Computed values

barium tin fluoride (BaSnF₆) (R3̄) by r2SCAN → formation energy -3.38 eV per atom
Sc<sub>11</sub>Ge<sub>10</sub> (I4/mmm), interstitial hydrogen atom by r2SCAN → binding energy of one added H atom -0.14 eV, volume that one added H atom takes up 3.2 Å³, change of the cell's net moment with one H atom added 0.00 μB
Sc<sub>4</sub>Si<sub>2</sub>N (I4/mmm) by r2SCAN → calculated band gap 0.00 eV
Zn<sub>2</sub>AuGaO<sub>4</sub>(101) surface (I-42m) by r2SCAN (remark: perhaps lowered by a distortion) → surface energy 0.89 J/m²
Cd3ZnS4 (P-43m), (100) surface by r2SCAN → surface energy 0.66 J/m²
Dy<sub>3</sub>NSe<sub>3</sub>(100) surface (Pnma) by band alignment in G0W0 (on r2SCAN's bands) (remark: 4f levels left out) → ionisation energy by G0W0 6.04 eV, electron affinity by G0W0 3.68 eV, barrier for holes from silicon by G0W0 at the most stable face 0.11 eV, limiting barrier from silicon by G0W0 0.11 eV, barrier for electrons from silicon by G0W0 at the most stable face 0.94 eV
CaB<sub>4</sub> (P4/mbm) by r2SCAN+rVV10 → bulk modulus 151 GPa
Ca<sub>2</sub>CdSb<sub>2</sub> (Pnma) by r2SCAN+rVV10 → energy of the cheapest swap of two unlike atoms 1.57 eV
PrNiSi2 (Cmcm) by PBEsol (remark: 4f moments left out) → magnetic moment 0.00 μB per atom
ZnSe(100) surface, slab: large by the study of adsorption in HSE06+D4 (starting from r2SCAN's structures) → adsorption energy of CO by HSE06+D4 -0.25 eV
TiTa<sub>8</sub> (I4/mmm) by r2SCAN → formation energy 0.03 eV per atom
La<sub>2</sub>In<sub>3</sub>Bi<sub>3</sub> (Pmmm) by r2SCAN+rVV10 → magnetic moment 0.00 μB per atom
Ti<sub>8</sub>V<sub>15</sub>O<sub>52</sub>(AsO<sub>4</sub>) (R3) by HSE06 → calculated band gap 3.50 eV
calcite-type GaBO<sub>3</sub> by r2SCAN+rVV10, averaged at 300 K → mean hole mass 2.38 mₑ
LiZnCl<sub>3</sub> (Cmc2<sub>1</sub>), neutral zinc monovacancy by r2SCAN → change of the net moment by a vacancy 0.00 μB
HfTi<sub>3</sub>N<sub>2</sub>(010) surface (Amm2) by r2SCAN+rVV10 → work function 3.70 eV
Hf2GaGe (P21/m) by r2SCAN → elongation of the equilibrium shape 1.01, flatness of the equilibrium shape 1.04, mean surface energy of the equilibrium shape 1.586 J/m², formation energy of a 5 nm particle -0.451 eV per atom, sphericity of the equilibrium shape 0.88
AgInTe<sub>2</sub>(110) surface (I-42d), atoms: as cut, against: water by HSE06, as a correction to r2SCAN+rVV10 → ionisation energy by HSE06 5.16 eV, electron affinity by HSE06 4.17 eV
Cu<sub>23</sub>Sn<sub>6</sub>(110) surface (Fm-3m) by r2SCAN → surface energy 1.11 J/m²
Zr<sub>3</sub>Pt<sub>3</sub>Sb<sub>4</sub> (I-43d), tin substituting for antimony by the study of a defect (r2SCAN, against HSE06's band edges) → defect's formation energy in mid-gap, under the growth that favours it 0.72 eV
Sc<sub>4</sub>TeS<sub>2</sub> (Cmcm) by r2SCAN → bulk modulus 89 GPa
Co<sub>7</sub>Al<sub>3</sub> (C2/m) by r2SCAN → bulk modulus 178 GPa
CdC4N2H14Cl4 (P21/c), (001) surface by r2SCAN+rVV10 (remark: about 0.3 eV less on a face of like energy) → semilocal electron affinity 3.28 eV, semilocal ionisation energy 7.37 eV
Zr<sub>2</sub>CoSi<sub>2</sub> (C2/m) by r2SCAN → bulk modulus 160 GPa